{"compound": "tetragonal CaLaMn4Ge4", "space_group": "P4/mmm, #123", "method": "PBEsol+SOC", "density of states within about 0.2 eV of the Fermi level [states/eV per atom]": 0.692, "largest spin moment on one atom [μB]": 2.104, "largest orbital moment on one atom, in size [μB]": 0.024}
{"compound": "Ag5Al2", "space_group": "I4/mmm", "system": "at 2.5 GPa", "method": "HSE06 hybrid DFT", "density of states within about 0.2 eV of the Fermi level [states/eV per atom]": 0.203}
{"compound": "tetragonal Sr2PdAg", "space_group": "P4/mmm, #123", "method": "AM05", "density of states within about 0.2 eV of the Fermi level [states/eV per atom]": 0.492, "mean Fermi velocity [10⁵ m/s]": 5.749}
{"compound": "tetragonal NbRu3", "space_group": "I4/mmm, #139", "system": "uniaxially strained by -1.2% along [001]", "method": "r2SCAN meta-GGA", "density of states within about 0.2 eV of the Fermi level [states/eV per atom]": 1.030, "mean Fermi velocity [10⁵ m/s]": 4.564, "energy relative to the unstrained cell [meV/atom]": 2.074, "uniaxial stress, positive in tension [GPa]": -3.147}
{"compound": "W2N3", "space_group": "P63/mmc", "method": "DFT-LDA", "density of states within about 0.2 eV of the Fermi level [states/eV per atom]": 0.425}
{"compound": "cubic TaW2Rh", "space_group": "Fm-3m, #225", "method": "BEEF-vdW", "density of states within about 0.2 eV of the Fermi level [states/eV per atom]": 1.444, "mean Fermi velocity [10⁵ m/s]": 2.529}
{"compound": "Fe3Al2Si", "space_group": "P-3m1", "system": "+2% biaxial strain in the (0001) plane, other dimensions held", "method": "DFT (PBEsol)", "density of states within about 0.2 eV of the Fermi level [states/eV per atom]": 0.922, "spin polarisation near the Fermi level [%]": -42.39, "largest spin moment on one atom [μB]": 0.425, "mean in-plane stress, positive in tension [GPa]": 9.765}
{"compound": "In2AlSe4", "space_group": "I-4", "system": "+1.5% biaxial strain in the (001) plane, other dimensions held", "method": "r2SCAN meta-GGA", "density of states within about 0.2 eV of the Fermi level [states/eV per atom]": 0.335, "energy relative to the unstrained cell [meV/atom]": 2.475, "mean in-plane stress, positive in tension [GPa]": 0.879}
{"compound": "Rh5Cu2", "space_group": "Immm", "system": "+1.2% uniaxial strain along [001]", "method": "r2SCAN meta-GGA", "remark": "doubtful: the average over energy may be far from the value at the Fermi level itself, and can even change the other way", "density of states within about 0.2 eV of the Fermi level [states/eV per atom]": 1.256}
{"compound": "HfAlGe", "space_group": "Cmcm", "system": "+1.5% biaxial strain in the (001) plane, other dimensions held", "method": "SOGGA", "density of states within about 0.2 eV of the Fermi level [states/eV per atom]": 0.429, "energy relative to the unstrained cell [meV/atom]": 5.614, "mean in-plane stress, positive in tension [GPa]": 3.568}
{"compound": "tetragonal In4N2AsSb", "space_group": "P-4m2, #115", "system": "uniaxially strained by +1% along [100]", "method": "DFT (PBEsol)", "density of states within about 0.2 eV of the Fermi level [states/eV per atom]": 0.259, "energy relative to the unstrained cell [meV/atom]": 0.465, "uniaxial stress, positive in tension [GPa]": 0.738}
{"compound": "cubic KHgBr3", "space_group": "Pm-3m, #221", "system": "fixed TlHgBr3 cell", "method": "LDA (VWN)", "density of states within about 0.2 eV of the Fermi level [states/eV per atom]": 0.181}